Computed values

* Zn₂CrTa₂O₈ (P1̄): r2SCAN+U largest spin moment within a sphere 3.07 μB
* Na₂Mn₂(C₂O₄)₃·2H₂O (P2₁/c): r2SCAN+U+rVV10 largest spin moment within a sphere 4.24 μB, best other order less best altermagnet -3.7 meV per magnetic atom
* ZrTi₃Bi₂ (C2/m): r2SCAN meta-GGA largest spin moment within a sphere 1.02 μB
* NpGeBr₆ (C2/m): r2SCAN+rVV10 largest spin moment within a sphere 2.99 μB
* BaCuF₅ (Imma): r2SCAN meta-GGA largest spin moment within a sphere 1.19 μB, mean spin splitting in the top 1 eV of filled states 0.009 eV, mean spin splitting in the bottom 1 eV of empty states 0.010 eV, best other order less best altermagnet 1.2 meV per magnetic atom
* ScZr₂Co₂ (P4/mbm): r2SCAN meta-GGA largest spin moment within a sphere 1.22 μB, mean spin splitting in the top 1 eV of filled states 0.045 eV, mean spin splitting in the bottom 1 eV of empty states 0.049 eV, largest spin polarisation of a current 24 %, best other order less best altermagnet 31 meV per magnetic atom
* MnGa (C2/m): r2SCAN meta-GGA largest spin moment within a sphere 3.48 μB
* Li₃Cd₂IrO₆ (C2/m): r2SCAN meta-GGA largest spin moment within a sphere 0.87 μB
* CrRu₂Ir (Pnma): r2SCAN meta-GGA largest spin moment within a sphere 2.12 μB, mean spin splitting in the top 1 eV of filled states 0.028 eV, mean spin splitting in the bottom 1 eV of empty states 0.026 eV, best other order less best altermagnet 15 meV per magnetic atom
* Ca₄CrN₄ (P1̄): r2SCAN meta-GGA largest spin moment within a sphere 1.41 μB
* WCo (P6₃/mmc): r2SCAN meta-GGA largest spin moment within a sphere 0.73 μB, best other order less best altermagnet -1.6 meV per magnetic atom
* Mn₁₂Ge₄N₃ (P4/m): r2SCAN meta-GGA largest spin moment within a sphere 3.48 μB, mean spin splitting in the top 1 eV of filled states 0.086 eV, mean spin splitting in the bottom 1 eV of empty states 0.069 eV, largest spin polarisation of a current 23 %, best other order less best altermagnet 1.1 meV per magnetic atom
* Cs₄La₃USe₈ (R3̄m): r2SCAN+rVV10 largest spin moment within a sphere 2.73 μB
* Cs2MnCl4 (P21/m): r2SCAN+U+rVV10 largest spin moment within a sphere 4.29 μB [expt.: Cs2MnCl4 (α (low-temperature, K2NiF4 type), I4/mmm): ordered moment 4.9 μB (for Mn, 4.2 K, neutron diffraction)]
* L10 CrPt: r2SCAN meta-GGA largest spin moment within a sphere 3.06 μB [expt.: CrPt (CuAu (L1_0) type, P4/mmm): ordered moment 2.24 μB (for Cr, 298 K, neutron diffraction)]
* Gd₂Ni₂In (Cmmm): r2SCAN meta-GGA largest spin moment within a sphere 7.09 μB